Calculations on rhombohedral K₂SrBe₂F₈ [R-3m, no. 166] with r2SCAN+rVV10 yield a crystal density of 3.35 g/cm3, a formation energy with respect to competing phases of -5 meV per atom and an energy of cohesion of 5.08 eV atom⁻¹. With DFT (r2SCAN), we obtain for orthorhombic Mg₂VN₃ [Pna2₁, no. 33] (temperature: 300, grain: 20) a largest principal value of the r2SCAN BTE lattice thermal conductivity tensor at 300 K of 37.23 W/m·K, an isotropic average of the lattice thermal conductivity tensor at 300 K without isotopic disorder (phonon Boltzmann equation, r2SCAN meta-GGA) of 37.37 W/m·K, a four-phonon contribution to the total scattering rate of heat-carrying phonons at 300 K (BTE, r2SCAN) of 3 %, a Λ50 at 300 K (phonon BTE, r2SCAN) of 119.7 nm, a phononic thermal conductivity κph parallel to the crystallographic a axis at 300 K from the BTE at the r2SCAN level of 37.23 W/m·K and a κph(300 K) parallel to b from the Peierls–Boltzmann equation at the r²SCAN level of 34.33 W/m·K.